Crystal & System & Theory & Remark & Result \\
\hline
amorphous SiO$_{2}$ (4.1 F nm⁻²) & etch step (*O)2SiF2 + F(g) → (*O)SiF3 + *O• (F• breaking the Si-O back bond, from the Si side), one Si at the site coordinated before the step to F at 1.56 and 1.58 Å and O at 1.60 and 1.61 Å, 1.45 nm² simulation cell & HSE06-D3(BJ)//r²SCAN+rVV10 & this method missed its lab check on barriers; one patch of a glass that a learned potential made; one site of one small amorphous model; semilocal DFT tends to lower or remove radicals' barriers; the saddle covers only a later part of the step; the surface is metastable, as it has a lower form & activation barrier (from the start of the path) -0.02 eV; transition-state energy (relative to the separated reactants) -0.08 eV; overall barrier (largest rise from any state to a later one) 0.00 eV \\
mono-H-terminated Si(111), one H per top-layer Si & etch step (*Si)3SiH + NH3(g) → (*Si)2SiH(NH2) + *SiH (NH3 breaking the Si-Si back bond), 1.15 nm^2 surface supercell & ωB97M-V//r²SCAN+rVV10 & r2SCAN+rVV10 missed its lab check on barriers & activation barrier (from the adsorbed state) 1.93 eV; transition-state energy (relative to the separated reactants) 1.79 eV; reverse barrier 1.27 eV; overall barrier (largest rise from any state to a later one) 1.93 eV \\